Calculated properties

Task: estimate the r²SCAN result for monoclinic Y2ZnGe (P21/m).
Answer: mean Bader charge (Y) 1.57 e, mean Bader charge (Zn) -1.30 e and mean Bader charge (Ge) -1.84 e

Q: What does r²SCAN give for SrWN3 (P1)?
A: The mean Bader charge (Sr) is 1.56 e, the mean Bader charge (W) is 2.47 e and the mean Bader charge (N) is -1.34 e.

Q: What does r²SCAN give for triclinic KMn(SeO4)2 (P-1)?
A: The mean Bader charge (K) is 0.91 e, the mean Bader charge (Mn) is 1.92 e, the mean Bader charge (Se) is 2.98 e and the mean Bader charge (O) is -1.10 e.

Q: What does r²SCAN give for monoclinic Na2ZrSe2S (C2/m)?
A: The mean Bader charge (Na) is 0.86 e, the mean Bader charge (Zr) is 2.15 e, the mean Bader charge (Se) is -1.27 e and the mean Bader charge (S) is -1.33 e.

Task: estimate the r²SCAN+rVV10 result for rhombohedral FrICl2 (R-3m).
Answer: mean Bader charge (Fr) 0.88 e, mean Bader charge (I) 0.29 e and mean Bader charge (Cl) -0.59 e

Q: What does r²SCAN+rVV10 give for rhombohedral Tl3VSb3Se8 (R-3m)?
A: The mean Bader charge (Tl) is 0.56 e, the mean Bader charge (V) is 1.41 e, the mean Bader charge (Sb) is 1.05 e and the mean Bader charge (Se) is -0.78 e.

Q: What does r²SCAN give for Sr3Cu4Sb4 (Immm)?
A: The mean Bader charge (Sr) is 1.36 e, the mean Bader charge (Cu) is -0.08 e and the mean Bader charge (Sb) is -0.94 e.

Task: estimate the r²SCAN+U+rVV10 result for tetragonal LiFeI4 (P-42c).
Answer: mean Bader charge (Li) 0.89 e, mean Bader charge (Fe) 1.15 e and mean Bader charge (I) -0.51 e

Task: estimate the r²SCAN result for NpOsSi (Pnma).
Answer: mean Bader charge (Np) 1.27 e, mean Bader charge (Os) -1.42 e and mean Bader charge (Si) 0.14 e

Task: estimate the r²SCAN+rVV10 result for monoclinic Na2CaNpSe4 (P2/m).
Answer: mean Bader charge (Na) 0.86 e, mean Bader charge (Ca) 1.49 e, mean Bader charge (Np) 1.92 e and mean Bader charge (Se) -1.28 e

Task: estimate the r²SCAN+rVV10 result for monoclinic C6H14Bi2I8N2O4S2 (P21).
Answer: mean Bader charge (N) -1.12 e, mean Bader charge (H) 0.35 e, mean Bader charge (Bi) 1.19 e, mean Bader charge (C) 0.64 e, mean Bader charge (O) -1.24 e and mean Bader charge (S) -0.01 e

Task: estimate the r²SCAN+rVV10 result for La4BiSeS2 (P2/m).
Answer: mean Bader charge (La) 1.55 e, mean Bader charge (Bi) -1.57 e, mean Bader charge (Se) -1.45 e and mean Bader charge (S) -1.59 e

Task: estimate the r²SCAN result for CaIrSb (Pnma).
Answer: mean Bader charge (Ca) 1.39 e, mean Bader charge (Ir) -1.39 e and mean Bader charge (Sb) 0.00 e

Q: What does r²SCAN give for Nb2Rh3In (P4/mmm)?
A: The mean Bader charge (Nb) is 1.13 e, the mean Bader charge (Rh) is -0.93 e and the mean Bader charge (In) is 0.54 e.

Task: estimate the r²SCAN result for rhombohedral NdFe12B6 (R-3m).
Answer: mean Bader charge (Nd) 1.59 e, mean Bader charge (Fe) 0.26 e and mean Bader charge (B) -0.79 e

Q: What does r²SCAN give for tetragonal NbRhPdPt (I-4m2)?
A: The mean Bader charge (Nb) is 1.58 e, the mean Bader charge (Rh) is -0.39 e, the mean Bader charge (Pd) is -0.36 e and the mean Bader charge (Pt) is -0.82 e.

Q: What does r²SCAN give for Ag2Zn(CO3)2 (C2/m)?
A: The mean Bader charge (Ag) is 0.74 e, the mean Bader charge (Zn) is 1.50 e, the mean Bader charge (C) is 2.35 e and the mean Bader charge (O) is -1.28 e.

Q: What does r²SCAN give for perovskite samarium scandate?
A: The mean Bader charge (Sm) is 2.17 e, the mean Bader charge (Sc) is 2.07 e and the mean Bader charge (O) is -1.42 e.

Q: What does r²SCAN give for monoclinic Ag2AuF8 (C2/m)?
A: The mean Bader charge (Ag) is 1.22 e, the mean Bader charge (Au) is 2.05 e and the mean Bader charge (F) is -0.56 e.

Q: What does r²SCAN+rVV10 give for monoclinic K4AuHI2 (P2/m)?
A: The mean Bader charge (K) is 0.81 e, the mean Bader charge (Au) is -0.81 e, the mean Bader charge (H) is -0.80 e and the mean Bader charge (I) is -0.82 e.

Q: What does r²SCAN+rVV10 give for triclinic C15H14BrNO (P1)?
A: The mean Bader charge (C) is 0.12 e, the mean Bader charge (H) is 0.06 e, the mean Bader charge (O) is -1.16 e, the mean Bader charge (N) is -1.31 e and the mean Bader charge (Br) is -0.09 e.

Task: estimate the r²SCAN+rVV10 result for trigonal Cs3HI2 (P-3m1).
Answer: mean Bader charge (Cs) 0.80 e, mean Bader charge (H) -0.78 e and mean Bader charge (I) -0.81 e

Q: What does r²SCAN+rVV10 give for triclinic C8H8Cl2CuNO2 (P-1)?
A: The mean Bader charge (N) is -1.34 e, the mean Bader charge (H) is 0.25 e, the mean Bader charge (Cu) is 0.77 e, the mean Bader charge (C) is 0.30 e, the mean Bader charge (O) is -1.24 e and the mean Bader charge (Cl) is -0.67 e.

Q: What does r²SCAN give for monoclinic BaGa4O7 (C2/c)?
A: The mean Bader charge (Ba) is 1.65 e, the mean Bader charge (Ga) is 1.94 e and the mean Bader charge (O) is -1.35 e.

Q: What does r²SCAN+rVV10 give for Hg3Bi4Sb2 (P-1)?
A: The mean Bader charge (Hg) is -0.14 e, the mean Bader charge (Bi) is 0.13 e and the mean Bader charge (Sb) is -0.06 e.

Task: estimate the r²SCAN result for Zr3Ni (Pnma).
Answer: mean Bader charge (Zr) 0.64 e and mean Bader charge (Ni) -1.93 e

Task: estimate the r²SCAN result for orthorhombic Mn5Pt6Ga (Immm).
Answer: mean Bader charge (Mn) 0.96 e, mean Bader charge (Pt) -0.93 e and mean Bader charge (Ga) 0.77 e

Q: What does r²SCAN give for monoclinic TaNi2Pt8 (C2/m)?
A: The mean Bader charge (Ta) is 1.89 e, the mean Bader charge (Ni) is 0.47 e and the mean Bader charge (Pt) is -0.35 e.

Task: estimate the r²SCAN+U result for LaNi2O4 (C2/c).
Answer: mean Bader charge (La) 2.17 e, mean Bader charge (Ni) 1.29 e and mean Bader charge (O) -1.19 e

Task: estimate the r²SCAN+U result for quadruple perovskite CaCu3Mn4O12 (Im-3).
Answer: mean Bader charge (Ca) 1.60 e, mean Bader charge (Cu) 1.24 e, mean Bader charge (Mn) 2.03 e and mean Bader charge (O) -1.12 e

Q: What does r²SCAN+rVV10 give for TlCaScCl6 (P-31c)?
A: The mean Bader charge (Tl) is 0.80 e, the mean Bader charge (Ca) is 1.60 e, the mean Bader charge (Sc) is 2.02 e and the mean Bader charge (Cl) is -0.74 e.

Q: What does r²SCAN give for monoclinic YAg2ScSe4 (P2/m)?
A: The mean Bader charge (Ag) is 0.45 e, the mean Bader charge (Y) is 1.95 e, the mean Bader charge (Sc) is 1.82 e and the mean Bader charge (Se) is -1.17 e.